Hf0.5Zr0.5O2 (polar orthorhombic, Pca2_1) co-doped with La on 6.25% and Y on 6.25% of cation sites, with charge-compensating vacancies on 3.12% of the O sublattice, zero stress, one Hf14Zr14La2Y2O62 special quasirandom structure (SQS) / r²SCAN+rVV10 / mean static permittivity (at fixed strain): 24.2 / static permittivity along the long axis a (at fixed strain): 21.2 / static permittivity along b (at fixed strain): 24.8 / static permittivity along the polar axis c (at fixed strain): 26.5
polar orthorhombic (Pca21) HfO2 with Y on 12.5% of the cation sites and compensating vacancies on 3.12% of the O sites, (001) film, -2% biaxial strain, one Hf28Y4O62 SQS / r²SCAN+rVV10 (remark: not checked against measurements) / mean static permittivity (at fixed strain): 20.8 / static permittivity normal to the film (at fixed strain): 23.8 / mean optical permittivity: 4.60 / static permittivity along the long axis a (at fixed strain): 18.2 / static permittivity along b (at fixed strain): 20.4 / static permittivity along the polar axis c (at fixed strain): 23.8
polar o-ZrO2 co-doped on the cation sublattice with Ge (3.12%) and Sn (3.12%), zero stress, one Zr30GeSnO64 special quasirandom structure (SQS) / HSE06 hybrid DFT / mean static permittivity (at fixed strain): 25.6 / static permittivity along the long axis a (at fixed strain): 20.3 / static permittivity along b (at fixed strain): 27.9 / static permittivity along the polar axis c (at fixed strain): 28.5
Ca-substituted SrZrO3 perovskite (1 Ca replacing Zr, 1 O vacancy, 8-f.u. cell), 0 K clamped monodomain response, lowest-energy atomic arrangement found, zero-stress geometry in P1, axes apc ≤ bpc ≤ cpc / r²SCAN+rVV10 with PBEsol's Born charges and ε∞ (remark: this method missed its lab check; the cell is polar, so this may be a frozen ferroelectric's response) / mean static permittivity: 34.7 / static permittivity along a: 37.7 / static permittivity along b: 35.3 / static permittivity along c: 31.2
monoclinic (P21/c) ZrO2 with Zn on 3.12% of the cation sites and compensating vacancies on 1.56% of the O sites, clamped to the polar phase's (001) plane at +2% biaxial strain, in its own lowest orientation, one quasi-random Zr31ZnO63 cell / GGA-PBEsol (remark: not checked against measurements) / mean static permittivity (at fixed strain): 20.3 / static permittivity normal to the film (at fixed strain, with its long axis in the film's plane and its twofold axis in the film's plane): 22.9 / mean optical permittivity: 5.24 / lowest principal static permittivity (at fixed strain): 17.3 / middle principal static permittivity (at fixed strain): 20.8 / highest principal static permittivity (at fixed strain): 22.9
La-doped, O-deficient tetragonal HfO2 (P42/nmc) with La on 6.25% of cation sites and compensating vacancies on 1.56% of O sites, epitaxially strained to the (111) plane of the polar phase at +3% biaxial strain, in its own lowest-energy orientation, single Hf30La2O63 SQS / r2SCAN meta-GGA (remark: the same calculation in r2SCAN+rVV10 missed its lab check; the tetragonal cell is distorted, and is tetragonal only on average; linear only in small fields) / mean static permittivity (at fixed strain): 38.3 / static permittivity normal to the film (at fixed strain, with its fourfold axis at about 55° to the film's normal): 22.7 / lowest principal static permittivity (at fixed strain): 19.7 / middle principal static permittivity (at fixed strain): 24.2 / highest principal static permittivity (at fixed strain): 71.0
polar o-ZrO2 co-doped on the cation sublattice with Mg (6.25%) and Nb (12.5%), zero stress, one Zr26Nb4Mg2O64 special quasirandom structure (SQS) / HSE06 hybrid DFT / mean static permittivity (at fixed strain): 27.5 / static permittivity along the long axis a (at fixed strain): 22.3 / static permittivity along b (at fixed strain): 29.6 / static permittivity along the polar axis c (at fixed strain): 30.5
polar o-Hf0.5Zr0.5O2 co-doped on the cation sublattice with Y (6.25%) and P (6.25%), zero stress, one Hf14Zr14Y2P2O64 special quasirandom structure (SQS) / DFT-LDA / mean static permittivity (at fixed strain): 23.3 / static permittivity along the long axis a (at fixed strain): 20.1 / static permittivity along b (at fixed strain): 23.8 / static permittivity along the polar axis c (at fixed strain): 25.9
SrTiO3 (perovskite, 8 f.u. cell, 6 Ba in place of Sr, 6 Zr in place of Ti), one quasi-random cell, stress-free, space group Cm, pseudocubic axes a ≤ b ≤ c, single domain at 0 K and fixed strain / r²SCAN+rVV10 with PBEsol's Born charges and ε∞ (remark: this method missed its lab check; the cell is polar, so this may be a frozen ferroelectric's response; omits the quantum motion that keeps real SrTiO3 non-polar) / mean static permittivity: 65.8 / static permittivity along a: 77.6 / static permittivity along b: 77.6 / static permittivity along c: 42.3
Sc-doped, O-deficient tetragonal Hf0.75Zr0.25O2 (P42/nmc) with Sc on 12.5% of cation sites and compensating vacancies on 3.12% of O sites, zero stress, one Hf21Zr7Sc4O62 special quasirandom structure (SQS) / r2SCAN meta-GGA (remark: the same calculation in r2SCAN+rVV10 missed its lab check; the tetragonal cell is distorted, and is tetragonal only on average) / mean static permittivity (at fixed strain): 35.5 / lowest principal static permittivity (at fixed strain): 21.1 / middle principal static permittivity (at fixed strain): 35.9 / highest principal static permittivity (at fixed strain): 49.6
polar o-Hf0.5Zr0.5O2 co-doped on the cation sublattice with Zn (3.12%) and W (3.12%), zero stress, one Hf15Zr15ZnWO64 special quasirandom structure (SQS) / DFT-LDA / mean static permittivity (at fixed strain): 23.7 / static permittivity along the long axis a (at fixed strain): 21.0 / static permittivity along b (at fixed strain): 26.0 / static permittivity along the polar axis c (at fixed strain): 24.1
coherent, periodic (111) multilayer of perovskite-phase BaTiO3 and CaTiO3, 2 and 2 cation planes in turn, stress-free, space group R3, pseudocubic axes a ≤ b ≤ c, single domain at 0 K and fixed strain / GGA-PBEsol (remark: the same calculation in r2SCAN+rVV10 missed its lab check; the cell is polar, so this may be a frozen ferroelectric's response) / mean static permittivity: 68.0 / static permittivity normal to the layers: 46.2 / static permittivity along a: 68.0 / static permittivity along b: 68.0 / static permittivity along c: 68.0
(Lu, F) co-doped rutile TiO2 with 1 Lu replacing Ti and 1 F replacing O in 16 formula units, minimum-energy arrangement among those tried, cell and ions relaxed to zero stress, Cm, a ≤ b along the undistorted rutile axes, single-domain state, fixed cell, 0 K / GGA-PBEsol (remark: the same calculation in r2SCAN+rVV10 missed its lab check; the rutile cell can't hold a distortion that may lower it; a very soft mode makes the permittivity uncertain along one axis; functionals disagree over twofold along one direction; the cell is polar, so this may be a frozen ferroelectric's response; undoped rutile TiO2 comes out much too soft) / mean static permittivity: 1170 / static permittivity along a: 446 / static permittivity along b: 446 / static permittivity along c: 2620
monoclinic HfO2, space group P21/c, with Sr on 3.12% and Ta on 6.25% of cation sites, zero stress, one Hf29Ta2SrO64 special quasirandom structure (SQS) / HSE06 hybrid DFT / mean static permittivity (at fixed strain): 17.8 / lowest principal static permittivity (at fixed strain): 14.7 / middle principal static permittivity (at fixed strain): 18.4 / highest principal static permittivity (at fixed strain): 20.2
polar o-HfO2 co-doped on the cation sublattice with Ca (3.12%) and Ta (6.25%), zero stress, one Hf29Ta2CaO64 special quasirandom structure (SQS) / HSE06 hybrid DFT / mean static permittivity (at fixed strain): 21.4 / static permittivity along the long axis a (at fixed strain): 18.9 / static permittivity along b (at fixed strain): 23.5 / static permittivity along the polar axis c (at fixed strain): 21.9
t-phase HfO2 (space group P42/nmc) with 6.25 cation% Ca and 12.5 cation% Nb, zero stress, one Hf26Nb4Ca2O64 special quasirandom structure (SQS) / GGA-PBEsol (remark: the same calculation in r2SCAN+rVV10 missed its lab check; the tetragonal cell is distorted, and is tetragonal only on average; the cell is held, and may deform if free) / mean static permittivity (at fixed strain): 37.2 / lowest principal static permittivity (at fixed strain): 19.1 / middle principal static permittivity (at fixed strain): 44.3 / highest principal static permittivity (at fixed strain): 48.4
tetragonal P42/nmc Hf0.5Zr0.5O2 co-doped with Sc on 3.12% of cation sites and F on 1.56% of anion sites, zero stress, one Zr16Hf15ScO63F special quasirandom structure (SQS) / r²SCAN+rVV10 (remark: this method missed its lab check; functionals disagree widely) / mean static permittivity (at fixed strain): 66.1 / lowest principal static permittivity (at fixed strain): 17.8 / middle principal static permittivity (at fixed strain): 81.2 / highest principal static permittivity (at fixed strain): 99.3
Gd,Ge-codoped t-Hf0.5Zr0.5O2 (P42/nmc) with 6.25% Gd and 3.12% Ge on the cation sublattice and 1.56% of O sites vacant for charge compensation, zero stress, one Zr15Hf14Gd2GeO63 special quasirandom structure (SQS) / r²SCAN+rVV10 (remark: this method missed its lab check) / mean static permittivity (at fixed strain): 35.2 / lowest principal static permittivity (at fixed strain): 20.6 / middle principal static permittivity (at fixed strain): 40.6 / highest principal static permittivity (at fixed strain): 44.4
P21/c monoclinic phase of HfO2 with Lu dopants at 6.25% of cation sites and charge-neutralizing O vacancies at 1.56% of sites, epitaxially strained to the (111) plane of the polar phase at +2% biaxial strain, in its own lowest-energy orientation, single Hf30Lu2O63 SQS / GGA-PBEsol (remark: not checked against measurements) / mean static permittivity (at fixed strain): 18.9 / static permittivity normal to the film (at fixed strain, with its long axis at about 55° to the film's normal, its twofold axis at about 55° to the film's normal and the normal within its obtuse angle): 19.4 / mean optical permittivity: 5.04 / lowest principal static permittivity (at fixed strain): 15.8 / middle principal static permittivity (at fixed strain): 19.9 / highest principal static permittivity (at fixed strain): 21.0
monoclinic HfO2, space group P21/c, with Si on 3.12% and Ce on 3.12% of cation sites, zero stress, one Hf30SiCeO64 special quasirandom structure (SQS) / r2SCAN meta-GGA / mean static permittivity (at fixed strain): 18.0 / lowest principal static permittivity (at fixed strain): 15.2 / middle principal static permittivity (at fixed strain): 18.2 / highest principal static permittivity (at fixed strain): 20.6
P21/c monoclinic phase of ZrO2 with Tb dopants at 18.8% of cation sites and charge-neutralizing O vacancies at 4.69% of sites, zero stress, one Zr26Tb6O61 special quasirandom structure (SQS) / r2SCAN meta-GGA / mean static permittivity (at fixed strain): 19.4 / lowest principal static permittivity (at fixed strain): 17.1 / middle principal static permittivity (at fixed strain): 20.1 / highest principal static permittivity (at fixed strain): 21.2
t-phase ZrO2 (space group P42/nmc) with 6.25 cation% Y and 6.25 cation% V, zero stress, one Zr28Y2V2O64 special quasirandom structure (SQS) / DFT-LDA (remark: the same calculation in r2SCAN+rVV10 missed its lab check) / mean static permittivity (at fixed strain): 34.4 / lowest principal static permittivity (at fixed strain): 29.4 / middle principal static permittivity (at fixed strain): 30.3 / highest principal static permittivity (at fixed strain): 43.4
BaTiO3 (perovskite, 8 f.u. cell, 1 Ca in place of Ba, 1 Zr in place of Ti), single SQS cell clamped at its stress-free shape and volume, R3m space group, pseudocubic setting with a ≤ b ≤ c, one domain, T = 0 K / GGA-PBEsol (remark: the same calculation in r2SCAN+rVV10 missed its lab check; the cell is polar, so this may be a frozen ferroelectric's response) / mean static permittivity: 58.4 / static permittivity along a: 58.4 / static permittivity along b: 58.4 / static permittivity along c: 58.4
t-phase ZrO2 (space group P42/nmc) with 6.25 cation% Ca and 12.5 cation% Ta, zero stress, one Zr26Ta4Ca2O64 special quasirandom structure (SQS) / HSE06 hybrid DFT (remark: the same calculation in r2SCAN+rVV10 missed its lab check; the tetragonal cell is distorted, and is tetragonal only on average; the cell is held, and may deform if free; linear only in small fields; functionals disagree widely) / mean static permittivity (at fixed strain): 31.2 / lowest principal static permittivity (at fixed strain): 20.4 / middle principal static permittivity (at fixed strain): 33.9 / highest principal static permittivity (at fixed strain): 39.2